interfacial N in the Ru(0001)/bcc-Ta(110) coincidence-lattice supercell, one solute atom per 0.76 nm², matched at 6:5 surface cells, rotated by 19.5°, Ta strained by 0.2% and -1.8% by r2SCAN (remark: not checked against measurements; an idealized interface, with no sites tried inside the Ta; the conductor would break within itself first) => free-surface segregation energy from an interstitial site in bulk Ru (negative if bound) (solute on the Ta fracture surface) -5.07 eV
polar Pca2₁ Hf<sub>0.5</sub>Zr<sub>0.5</sub>O<sub>2</sub> containing Y on 6.25% of cation sites together with compensating O-site vacancies on 1.56% of O sites, (001) film at 0% biaxial strain, one quasi-random Hf15Zr15Y2O63 cell, uniform polarization reversal with the polar and spacer layers swapping roles by r2SCAN+rVV10 (remark: not checked against measurements) => polarization switching barrier 50.1 meV per formula unit, end-point energy difference of the switching path (final minus initial) at fixed dopant arrangement 17.4 meV per formula unit, spontaneous polarization P<sub>s</sub> (half the switched charge along c) 48.5 μC/cm2
Sc in the Σ = 5 (210) symmetric tilt boundary of fcc Rh, tilt axis [001], substituting for Rh, 3.1 solute atoms per nm² by r2SCAN + Landauer transport (remark: this method missed its lab check on pure metals' clean boundaries; may not be converged) => solute-induced increase in specific grain boundary resistance 0.168 fΩ m², resistance-area product 0.476 fΩ m², mean electron reflectivity 52.9 %, Landauer–Büttiker conductance per unit area 1.110 ×10¹⁵ S/m²
reaction Ni(CH2CHCH2)(Cp)* → Ni(Cp)* + CH2CHCH2* on Al/Ni-terminated NiAl(110) by RPBE//rev-vdW-DF2 (remark: DFT didn't follow the whole path; the reactant is unbound in this method, so this means little) => transition-state energy relative to the adsorbed reactant 1.82 eV